First-principles data

orthorhombic CsRbAl₂As₂O₇ (space group Imm2, orthorhombic) by LDA (remark: doubtful: it includes the strain energy of another functional's geometry) → E_f -2.28 eV/atom
triclinic SnGeSi₄ (space group P1̄, triclinic), neutral germanium-site vacancy, relative to the pure elements, supercell of 36 atoms by PBEsol → formation energy 2.69 eV